At the r2SCAN+rVV10 level, a free-standing (011) film of 4 cation layers cut from polar orthorhombic (Pca21) HfO2 (polar axis c, with 1 × (OH⁻ added on the positive face and H⁺ added on the negative face) per 37 Å² cell) (remark: not checked against measurements) shows a polar displacement in the middle of the film as a fraction of the bulk value, along the bulk displacement direction of 95 %, an in-plane polar displacement of cations relative to anions at the film centre (magnitude) of 0.226 angstrom and a polar shift of the cation sublattice against the anion sublattice at the slab center, toward the positive face of 0.161 angstrom. According to r2SCAN+rVV10, a freestanding (101)-oriented ZrO₂ thin film 12 cation layers thick, cut from the ferroelectric orthorhombic Pca2_1 phase (Ps along c, 1 × (OH⁻ on the + face, H⁺ on the − face) adsorbed per cell of area 37 Å²) (remark: not checked against measurements) has a polar displacement in the middle of the film as a fraction of the bulk value, along the bulk displacement direction of 106 %, an in-plane polar displacement of cations relative to anions at the film centre (magnitude) of 0.210 angstrom and a polar shift of the cation sublattice against the anion sublattice at the slab center, toward the positive face of 0.224 angstrom.